| Crystal | Symmetry | measured | Theory | ΔHf [eV/atom] |
|---|---|---|---|---|
| B6P4SbAs | C222 | - | MACE-MPA-0 (machine-learned potential) | -0.14 |
| α-MoB2 | P6/mmm | formation enthalpy = -96.2 kJ/mol (hexagonal, 298 K) | r²SCAN | -0.27 |